DFT results

intermetallic Mn3Pt7 in C2/m | PBEsol+DMFT | calculated band gap: 0.00 eV
intermetallic Hf3Sn in P6_3/mmc | WC | calculated band gap: 0.00 eV
intermetallic Sc2TiIn in P4/mmm | r2SCAN | bulk modulus: 78 GPa
CaCu2TiS4 (calcium copper titanium sulfide) in I222, external pressure of 3 GPa | WC | volume: 17.9 Å³ per atom
Pt3Zr2SSe9 in Cm | HSE06+D3 | mean distance from the Zr site to its 6 nearest neighbours: 2.654 Å
LaNa3Se3 (lanthanum sodium selenide) in R-3 | r2SCAN | formation energy: -1.65 eV per atom
SrCrO2 (strontium chromium oxide) in P4/mmm, +1% (100) biaxial strain | optPBE-vdW | volume: 14.0 Å³ per atom
BaGeF in R-3m | EV93 | calculated band gap: 0.00 eV
C2N2Se3 in Pnma, external pressure of 3 GPa | LDA | electron effective mass: 0.58 electron masses
Rb2Se5 in C2/m | r2SCAN | formation energy: -0.70 eV per atom
SnMgP2O8 in C2/m, -0.5% (010) biaxial strain | HSE06+BSE | binding energy of the lowest direct exciton: 0.707 eV | refractive index at 589 nm with excitons: 1.790
Ni2Se3S in C2/m, C2/m ordering, 42% unlike pairs | MACE-MPA-0 (machine-learned potential) (remark: doubtful: it includes the strain energy of another functional's geometry) | formation energy: -0.24 eV per atom
CdPb3SSe3 in P4mm | LDA | volume: 25.5 Å³ per atom
PtPd2Ni6 in C2/m | r2SCAN | magnetic moment: 0.62 μB per atom
Tl2WBr6 (thallium tungsten bromide) in Fm-3m | r²SCAN+SOC | formation energy: -0.79 eV per atom
SrMg2O3 (strontium magnesium oxide) in Immm, same cell size and shape as BaMg2O3 | HSE06 | calculated band gap: 4.53 eV
Sb4SSeTe4, sheet, +2% uniaxial strain along a shortest lattice vector | r2SCAN (remark: doubtful) | ionization energy: 5.12 eV
Ir4AgGa3 in P4/mmm | HSE06 | calculated band gap: 0.00 eV
W3NbS4Se4 in Imm2, uniaxial strain ε = +2% along [001] | GFN1-xTB (tight binding) | density of states within about 0.4 eV of the Fermi level: 0.381 states/eV per atom | energy relative to the unstrained cell: 3.427 meV/atom | uniaxial stress, positive in tension: 2.998 GPa
intermetallic TaNb2 in Cmmm | SevenNet-l3i5 (machine-learned potential) (remark: without LO-TO splitting) | highest zone-center phonon: 190 cm⁻¹
Si2CO6 in C222 | PBEsol | lowest optical phonon at the zone centre (negative if imaginary): -145.5 cm⁻¹
Sn3GeC10 in R3m | LDA | volume: 10.9 Å³ per atom
intermetallic Hf5Al4 in P6_3/mcm | vdW-DF3-opt2 | density of states within about 0.4 eV of the Fermi level: 0.812 states/eV per atom
N3I in Cmc2_1, external pressure of 4 GPa | r²SCAN+D3(BJ) | volume: 16.6 Å³ per atom